Calculated properties

reaction Rh(EtCp)(chd)* → Rh(cyclo[CH2CHCHCHCHCH])(EtCp)* + H* on Rh(111) precovered with 10.2 H per nm², 1.57 nm² cell, chd: 1,3-cyclohexadiene by rev-vdW-DF2 (remark: this method missed its lab check on clean surfaces' barriers; any barrier to entering the layer is left out) -> energy of the transition state relative to the gas-phase reactant -0.58 eV
(CH$_3$)$_3$CNH$_2$* → CH$_3$C(CH$_2$)(CH$_3$)NH$_2$* + H* on Cp-precovered Ru(0001) (1.9 Cp/nm²), simulation cell of 1.59 nm² in the surface plane by optB88-vdW//rev-vdW-DF2 (remark: the same calculation in rev-vdW-DF2 missed its lab check on clean surfaces' barriers; any barrier to entering the layer is left out) -> energy of the transition state relative to the gas-phase reactant -0.38 eV
the reaction Zn(C2H5)2* → Zn(C2H5)* + C2H5* on Ir(111) precovered with 3.1 acac per nm², 1.61 nm² cell, acac: acetylacetonate by RPBE//rev-vdW-DF2 (remark: the layer has a lower arrangement that the search missed; the layer rearranges into a higher form than its reference, and a lower one may exist; the search may have missed a lower arrangement of the layer; getting through the layer probably has a higher barrier) -> energy of the transition state relative to the gas-phase reactant 2.41 eV
loss of one H atom from adsorbed HCOOH to the Mo(321) surface, leaving COOH* and H*, at a C$_6$H$_6$ precoverage of 1.2 per nm², simulation cell of 1.67 nm² in the surface plane by optB88-vdW//rev-vdW-DF2 (remark: the same calculation in rev-vdW-DF2 missed its lab check on clean surfaces' barriers; any barrier to entering the layer is left out) -> energy of the transition state relative to the gas-phase reactant -1.48 eV
C–H activation step 1,3-CHD(ad) → c-CH$_2$CHCHCHCHCH(ad) + H(ad) on copper (111), chd: 1,3-cyclohexadiene by RPBE//rev-vdW-DF2 -> energy of the transition state relative to the gas-phase reactant 1.60 eV
surface reaction SiH$_2$I$_2$(ad) → SiH$_2$I(ad) + I(ad) on the Si termination of C54-TiSi$_2$(111) in the presence of 15.4 preadsorbed F atoms per nm², simulation cell of 1.36 nm² in the surface plane by rev-vdW-DF2 (remark: this method missed its lab check on clean surfaces' barriers; the layer has a lower arrangement that the search missed; the surface itself rearranges; counts from the reactant's rearranged layer; the top may be too high, as its layer is in a higher form than the reactant's; may include a further rebuilding of the surface) -> energy of the transition state relative to the gas-phase reactant 1.97 eV
the reaction CH4* → CH3* + H* on Co/Si-terminated CoSi(100) precovered with 6.8 CH3 per nm², 1.17 nm² cell by RPBE//rev-vdW-DF2 -> energy of the transition state relative to the gas-phase reactant 1.59 eV, energy of the transition state less that on the clean surface, both relative to the gas 0.64 eV
reaction Cu(P(CH3)3)(acac)* → Cu(acac)* + P(CH3)3* on Al-terminated θ-CuAl2(001) precovered with 2.7 CH3CH(CH2)CH3 per nm², 1.83 nm² cell, acac: acetylacetonate by rev-vdW-DF2 (remark: this method missed its lab check on clean surfaces' barriers; the saddle has no imaginary mode on a rigid slab; the surface itself rearranges; the search may have missed a lower arrangement of the layer; further bonds break past the saddle) -> energy of the transition state relative to the gas-phase reactant -2.73 eV